Mg3MoN4 (space group Pmn21), -0.75% biaxial strain in the (010) plane by BLYP → theoretical min. direct gap 3.222 eV
Ag2AlGaTe4 (space group Pc) by PBEsol → theoretical min. direct gap 0.559 eV
BaSrTi2Sn4O12 (space group I4mm, #107), -2% biaxial strain parallel to (001) by evGW0@r²SCAN → theoretical min. direct gap 3.517 eV
SrGaSiH (space group P3m1), +1.2% biaxial strain in the (10-10) plane by GW (G0W0@HSE06) → theoretical min. direct gap 1.807 eV
21R-silicon carbide by HSE06 → theoretical min. direct gap 3.982 eV [measured: SiC (cubic, F-43m): smallest direct gap = 6.0 eV (300 K)]
Ge4Sb2Se7 (space group R-3m, #166) by HSE06 → theoretical min. direct gap 0.441 eV
CdSn3O4 (space group P4mm, #99), lattice parameters set to MgSn3O4 values by HSE06@PBE → theoretical min. direct gap 1.667 eV
C8H2Cl4O4 (space group C2/m, #12), external pressure of 6 GPa by DD-r²SCANH → theoretical min. direct gap 5.351 eV